First-principles data

* Al3As2Sb (space group P3m1), -4.5% biaxial strain in the (11-20) plane: PET-OMat-S+D3(BJ) (machine-learned potential) strain energy per atom 41.47 meV/atom, direction-averaged in-plane stress σip (positive for tension) -5.864 GPa
* BaSrHf₂O₆ (space group P4/mmm, #123), +2.4% shear deformation between [110] and [001]: DFT (PBEsol) strain energy per atom 2.173 meV/atom, τ_shear 2.080 GPa
* MoOS (space group F4̄3m, #216), +3.6% shear deformation between [001] and [110]: PET-OMat-S (machine-learned potential) strain energy per atom 2.216 meV/atom, τ_shear 1.295 GPa
* Pb₃Si₅ (space group Pmm2, #25), uniaxial strain ε = +0.5% along [100]: MACE-MPA-0 (machine-learned potential) strain energy per atom 0.086 meV/atom, tension-positive uniaxial stress 0.192 GPa
* CoAgCuPd (space group P3m1, #156), +2.4% biaxial strain parallel to (0001): SevenNet-l3i5 (machine-learned potential) strain energy per atom 10.78 meV/atom, direction-averaged in-plane stress σip (positive for tension) 4.391 GPa
* Ge₄OS₃ (space group Pm, #6), uniaxial strain ε = -1.6% along [010]: DFT (LDA) strain energy per atom 1.303 meV/atom, tension-positive uniaxial stress -1.449 GPa
* Al₃PAs₂ (space group P3m1, #156), -1.2% biaxial strain parallel to (0001): PBE+D3(BJ) strain energy per atom 3.473 meV/atom, direction-averaged in-plane stress σip (positive for tension) -2.129 GPa
* Ni₂Cu₅ (space group C2/m, #12), -2% biaxial strain parallel to (001): EAM (force field) strain energy per atom 6.214 meV/atom, direction-averaged in-plane stress σip (positive for tension) -4.432 GPa